Simulation summary

Calculations on the Ag-Cu-In compound AgCuIn [I4mm] with MS-PBEl yield a ΔE_f of 0.02 eV/atom.

Calculations on A15 SnMo3 [Pm-3n] (-3% biaxial strain in the (001) plane) with HISS yield a softest optical mode frequency at q = 0 (negative if unstable) of 108.4 1/cm.

With DFT-PBEsol, we obtain for Li2H4O2BrI [Pmm2] (-0.5% uniaxial strain along [001]) a volume per atom of 13.6 Å3/atom.

Calculations on the barium copper indium sulfide BaCu2InS4 [I-42m] with DFT-r2SCAN yield a D_calc of 4.726 g cm⁻³, an average nearest-neighbor distance of 2.501 angstrom, an a-axis lattice constant of 6.541 angstrom, a unit-cell parameter c of 8.337 angstrom and a mean distance d_avg of the 4 nearest atoms from the In site of 2.481 angstrom.

Calculations on Ba4Te3O [Pm-3m] with revPBE0 (remark: doubtful: it includes the strain energy of another functional's geometry) yield a formation energy referenced to the Fm-3m phases of BaO and BaTe of 323.3 meV atom⁻¹.

Calculations on the manganese indium boride Mn2InB2 [Cmmm] with DFT-HSE06 yield a ΔE_f of 0.51 eV/atom.

With AM05, we obtain for the zirconium niobium molybdenum nitride Zr3Nb2MoN6 [P3m1] a DOS within ~0.4 eV of E_F of 0.397 states/eV per atom.

Calculations on AuRbKBr3Cl [Pm] with DFT-PBEsol yield a volume per atom of 33.6 Å3/atom.

With DFT-PBEsol, we obtain for HfZrRh4 [F-43m] a ΔE_f of -0.61 eV/atom.

Calculations on the Pd-Pt-Au-Cu compound PdPtAuCu2 [Cm] (at 5 GPa) with DFT-HSE06 yield a DOS within ~0.2 eV of E_F of 0.255 states/eV per atom.

Calculations on AlGa5PSb5 [P3m1] with DFT-PBEsol yield a calculated VBM–CBM gap of 0.00 eV.

Calculations on the potassium vanadium telluride KVTe3 [C2221] with DFT-HSE06 yield a calculated VBM–CBM gap of 0.00 eV.

Calculations on the Zr-Ir-Ga compound ZrIr2Ga [I4/mmm] (on the lattice of TiIr2Ga) with DFT-PBEsol yield a DOS within ~0.2 eV of E_F of 0.225 states/eV per atom, a mean magnitude of the group velocity on the Fermi surface of 8.660 10⁵ m/s, a direction-averaged Drude plasma frequency of 5.750 eV, a Drude plasma frequency for light polarized in the basal plane of 2.572 eV, a c-axis Drude plasma frequency of 9.271 eV and a ρ × λ (directional average) of 13.54 10⁻¹⁶ Ω m².

Calculations on the Ti-Mo-Ga compound Ti2MoGa [P4/mmm] with rev-vdW-DF2 yield a DOS within ~0.2 eV of E_F of 0.661 states/eV per atom and a mean magnitude of the group velocity on the Fermi surface of 3.560 10⁵ m/s.

Calculations on the hafnium nickel germanide HfNiGe [P63mc] with DFT (LDA) yield a calculated VBM–CBM gap of 0.00 eV.

Calculations on La2Zn2GeSn [P-6m2] with DFT-PBEsol yield a C33 of 95.25 GPa, a C44 of 54.08 GPa, a VRH Poisson's ratio of 0.225, a longitudinal sound speed in the polycrystalline material of 4.478 km/s, a speed of sound (shear waves, polycrystal) of 2.668 km/s and a θ_D from elastic constants of 305.3 K.

With SCAN, we obtain for Sc4S3 [R-3m] a calculated VBM–CBM gap of 0.00 eV.

With r2SCAN+D3(BJ), we obtain for Ag3CuGe2S4Te2 [P1] a hole eff. mass (directional harmonic avg.) of 0.226 m_0 and a formation energy referenced to the Imm2 phases of Ag2GeS2Te and Cu2GeS2Te of -0.077 meV atom⁻¹.

With DFT-r2SCAN, we obtain for SiGe [P63/mmc] a DOS within ~0.2 eV of E_F of 0.342 states/eV per atom, a mean magnitude of the group velocity on the Fermi surface of 11.62 10⁵ m/s and an energy relative to zinc blende of 453.1 meV atom⁻¹.

With DFT-PBEsol, we obtain for the Sr-Ag-Al-Ga compound SrAg3AlGa [P63/mmc] a maximum phonon frequency at Γ (simulation cell) of 280.2 1/cm and a formation energy referenced to the P6/mmm phases of SrAg3Ga2 and SrAg3Al2 of 3.666 meV atom⁻¹.

Calculations on the Zr-Zn-Co-Al compound ZrZnCoAl [F-43m] with PET-OMat-S (machine-learned potential) yield a volume per atom of 15.0 Å3/atom.

Calculations on ZrSrSO6 [P312] (+2.4% shear strain between [11-20] and [0001]) with DD-r2SCANH yield a calculated minimum direct energy gap of 5.448 eV.

Calculations on NaBC [P63/mmc] (-3% biaxial strain in the (0001) plane) with DFT-HSE06 yield a calculated VBM–CBM gap of 1.51 eV.

With DFT-PBEsol, we obtain for Cd5SSe3Te [R3m] a volume per atom of 28.5 Å3/atom.